DFT results

At the r2SCAN level, the (11-20) facet of VMo2CrN4 [P3m1] (4.2 Å film) shows a D(E) averaged from about 0.2 eV below to about 0.2 eV above E_F of 0.596 states/eV per atom.
According to r2SCAN, a neutral Zn interstitial (Zn_{i}) in Sr3Zn8Ga3 [P-1] (28-atom cell, from the pure elements) has an E_f of -0.36 eV.
According to HSE06, a Ca-on-Lu substitution (Ca_{Lu}) in pyrochlore Lu2Sn2O7 (1 in 8) (remark: doubtful: the moment doesn't fit the electron count, so bands are partly filled on this k-mesh) has a calculated max. energy gap near E_F of 4.281 eV, a calculated electronic gap between occupied and empty levels of 0.000 eV, a net μ_spin per cell of 0.752 Bohr magnetons and a max. atomic spin moment m_s of 0.081 Bohr magnetons.
According to PBEsol, a neutral Mo vacancy (site 4 of 5) in TaWMo5 [I4mm] (35-atom cell) has a D(E) averaged from about 0.4 eV below to about 0.4 eV above E_F of 0.596 states/eV per atom.
According to r²SCAN+D3(BJ), a neutral vacant Al site (Va_{Al}) (next to 3 As and 1 P) in In2Al3PAs4 [R3m] (40-atom cell, from the pure elements) has an E_f of 4.32 eV.
According to HSE06+D3(BJ), a Cr-on-Ga substitution (Cr_{Ga}) in beta-GaSe [P6_3/mmc] (1 in 16) (remark: doubtful: it includes the strain energy of another functional's geometry) has a substitution energy of 1.56 eV.
According to r2SCAN, a (11-20) film of MgLa2HfO6 (about 11 Å thick, with S for the outermost O) has a calculated energy gap of 3.52 eV.
According to HSE06+D3(BJ), Hf2Ti2Se7Te [Pm] (remark: doubtful: it includes the strain energy of another functional's geometry) has a formation enthalpy of -1.31 eV atom⁻¹.
According to HSE06, Tl2Cu2GeTe4 [Fmm2] has a calculated energy gap of 0.72 eV.
At the PBEsol level, YAgS2 [P-42_1m] shows a volume per atom of 21.0 Å3/atom.
At the PBEsol level, the (11-20) facet of La2PdCuGe2 [P-6m2] (6.4 Å film) shows a D(E) averaged from about 0.2 eV below to about 0.2 eV above E_F of 0.842 states/eV per atom.
At the rVV10 level, the (110) facet of Ru2AlSi [P4/mmm] (4.1 Å film) shows a D(E) averaged from about 0.2 eV below to about 0.2 eV above E_F of 1.151 states/eV per atom.
According to HISS, the (100) facet of Cd2Zn3SSe4 [C2] (4.6 Å film) has a calculated energy gap of 2.62 eV.
At the LDA level, GaVO4 [Pnc2] (remark: doubtful: it includes the strain energy of another functional's geometry) shows a formation enthalpy of -2.41 eV atom⁻¹.
At the LDA level, the (010) facet of PtCu2Al [C2/m] (6.9 Å film) shows a work function φ of 4.38 eV.
According to HSE06, the (101) facet of SrNi4Sn2 [I4/mcm] (13.7 Å film) has a D(E) averaged from about 0.2 eV below to about 0.2 eV above E_F of 0.415 states/eV per atom.
At the HSE06 level, the (11-20) surface of ZnSe [R3m] (6.0 Å film) shows a nearest-neighbor distance averaged over all atoms of 2.406 Å, a slab thickness between the outermost nuclei of 4.319 Å and a minimum nearest-neighbour distance of 2.377 Å.
According to r²SCAN+rVV10, an Y-on-La substitution (Y_{La}) in La2NiAl4Ge2 [I4/mmm] (1 in 8) has a substitution energy of -0.09 eV.
According to r²SCAN+rVV10, Se substituting for Te in 2H-MoTe2 [P63/mmc] (25% Se) has a unit-cell parameter a of 3.481 Å, a c of 13.90 Å, an average distance from the dopant site to its 3 nearest neighbors of 2.559 Å and an atomic volume change ΔΩ/Ω_0 of -5.306 %.
According to PET-OMAD-S+D3(BJ) (machine-learned potential), Cs2PtH4 [P4_2/mnm] has a formation enthalpy of -0.42 eV atom⁻¹.
At the PBEsol level, the (001) surface of scheelite LuNbO4 [I41/a] (5.4 Å film) shows a calculated energy gap of 4.19 eV.
According to N12, a sheet of HfPt4S4Se6 [C2/m] (2 layers) has an EA of 4.52 eV.
At the LDA level, TiTaSi [P4/nmm] shows a D(E) averaged from about 0.2 eV below to about 0.2 eV above E_F of 0.593 states/eV per atom.
According to r2SCAN, Cr3MoFe16Rh4 [P-43m] (remark: doubtful) has a density of 8.283 g/cm³, a nearest-neighbor distance averaged over all atoms of 2.519 Å, a unit-cell parameter a of 6.784 Å, an average distance from Cr to its 16 nearest neighbors of 2.842 Å and an average distance from Mo to its 16 nearest neighbors of 2.847 Å.